Calculated properties

According to r2SCAN, WMoNiP3 (C2/m) has a W-site Vzz of 16.7 ×10²¹ V/m², a W quadrupolar asymmetry parameter ηQ of 0.20, a Mo-site Vzz of 5.64 ×10²¹ V/m², a Mo quadrupolar asymmetry parameter ηQ of 0.93, an absolute value of eQV_zz/h at the molybdenum nucleus of 3.00 MHz and a highest zero-field quadrupole resonance frequency of the Mo nuclei of 0.803 MHz.
According to r²SCAN+rVV10, CsSnSe3 (P-1) has a Cs-site Vzz of 4.50 ×10²¹ V/m², a Cs quadrupolar asymmetry parameter ηQ of 0.53, an absolute value of eQV_zz/h at the cesium nucleus of 0.374 MHz, a highest zero-field quadrupole resonance frequency of the Cs nuclei of 0.078 MHz, a Sn-site Vzz of -6.05 ×10²¹ V/m² and a Sn quadrupolar asymmetry parameter ηQ of 0.62.
According to r2SCAN, Y2Ni4ZnGa3 (P-4m2) has an Y-site Vzz of 3.33 ×10²¹ V/m², an Y quadrupolar asymmetry parameter ηQ of 0.10, a Zn-site Vzz of -2.32 ×10²¹ V/m², a Zn quadrupolar asymmetry parameter ηQ of 0.00, an absolute value of eQV_zz/h at the zinc nucleus of 6.84 MHz and a highest zero-field quadrupole resonance frequency of the Zn nuclei of 2.05 MHz.
According to r2SCAN, La4CoNi3 (Pmm2) has a Co-site Vzz of 5.43 ×10²¹ V/m², a Co quadrupolar asymmetry parameter ηQ of 0.22, an absolute value of eQV_zz/h at the cobalt nucleus of 55.1 MHz and a highest zero-field quadrupole resonance frequency of the Co nuclei of 11.8 MHz.
At the r2SCAN level, MgTi2Co2Ir2Al (P-4m2) shows a Mg-site Vzz of 0.08 ×10²¹ V/m², a Mg quadrupolar asymmetry parameter ηQ of 0.96, an absolute value of eQV_zz/h at the magnesium nucleus of 0.404 MHz, a highest zero-field quadrupole resonance frequency of the Mg nuclei of 0.107 MHz, an Al-site Vzz of 0.04 ×10²¹ V/m² and an Al quadrupolar asymmetry parameter ηQ of 0.43.
According to r2SCAN, Ca2Pt4Ga3As (P-4m2) has a Ca-site Vzz of 1.53 ×10²¹ V/m², a Ca quadrupolar asymmetry parameter ηQ of 0.55, an absolute value of eQV_zz/h at the calcium nucleus of 1.51 MHz, a highest zero-field quadrupole resonance frequency of the Ca nuclei of 0.313 MHz, an As-site Vzz of -5.05 ×10²¹ V/m² and an As quadrupolar asymmetry parameter ηQ of 0.00.
According to r2SCAN, UPdSb2 (P4/nmm) has a Pd-site Vzz of 1.82 ×10²¹ V/m², a Pd quadrupolar asymmetry parameter ηQ of 0.15, an absolute value of eQV_zz/h at the palladium nucleus of 29.1 MHz and a highest zero-field quadrupole resonance frequency of the Pd nuclei of 8.69 MHz.
According to r²SCAN+U+rVV10, rokühnite (FeCl2·2H2O) has a H-site Vzz of 3.70 ×10²¹ V/m², a H quadrupolar asymmetry parameter ηQ of 0.14, an absolute value of eQV_zz/h at the hydrogen nucleus of 0.256 MHz, a highest zero-field quadrupole resonance frequency of the H nuclei of 0.201 MHz, a Cl-site Vzz of 3.63 ×10²¹ V/m² and a Cl quadrupolar asymmetry parameter ηQ of 0.84.
According to r²SCAN+U+rVV10, Li6TiI8 (R-3m) has a Ti-site Vzz of 4.24 ×10²¹ V/m², a Ti quadrupolar asymmetry parameter ηQ of 0.01, an absolute value of eQV_zz/h at the titanium nucleus of 25.3 MHz and a highest zero-field quadrupole resonance frequency of the Ti nuclei of 5.42 MHz.
At the r²SCAN+rVV10 level, Cs2MnTiSe4 (Fddd) shows a Se-site Vzz of 4.82 ×10²¹ V/m² and a Se quadrupolar asymmetry parameter ηQ of 0.19.
According to r²SCAN+rVV10, BaCeSe4 (C2/m) has a Ba-site Vzz of 4.20 ×10²¹ V/m², a Ba quadrupolar asymmetry parameter ηQ of 0.93, an absolute value of eQV_zz/h at the barium nucleus of 24.0 MHz and a highest zero-field quadrupole resonance frequency of the Ba nuclei of 13.6 MHz.
According to r2SCAN, Ba2Ge2Si (C2/m) has a Si-site Vzz of 4.25 ×10²¹ V/m² and a Si quadrupolar asymmetry parameter ηQ of 0.13.
According to r2SCAN, Zr8C2N3 (C2/m) has a C-site Vzz of 0.38 ×10²¹ V/m² and a C quadrupolar asymmetry parameter ηQ of 0.19.
According to r²SCAN+rVV10, K3Ac3SnS8 (R-3m) has a K-site Vzz of -1.57 ×10²¹ V/m², a K quadrupolar asymmetry parameter ηQ of 0.38, an absolute value of eQV_zz/h at the potassium nucleus of 2.28 MHz, a highest zero-field quadrupole resonance frequency of the K nuclei of 1.17 MHz, an Ac-site Vzz of 27.0 ×10²¹ V/m² and an Ac quadrupolar asymmetry parameter ηQ of 0.35.
According to r²SCAN+rVV10, Rb2LiDyBr6 (Fm-3m) has a Rb-site Vzz of 0.00 ×10²¹ V/m², a Li-site Vzz of 0.00 ×10²¹ V/m², a Dy-site Vzz of 0.00 ×10²¹ V/m², a Br-site Vzz of 8.58 ×10²¹ V/m², a Br quadrupolar asymmetry parameter ηQ of 0.00 and an absolute value of eQV_zz/h at the bromine nucleus of 64.0 MHz.
According to r2SCAN, Zr5AlPb3 (P63/mcm) has an Al-site Vzz of 0.88 ×10²¹ V/m², an Al quadrupolar asymmetry parameter ηQ of 0.00, an absolute value of eQV_zz/h at the aluminum nucleus of 3.12 MHz, a highest zero-field quadrupole resonance frequency of the Al nuclei of 0.936 MHz, a Pb-site Vzz of -19.9 ×10²¹ V/m² and a Pb quadrupolar asymmetry parameter ηQ of 0.46.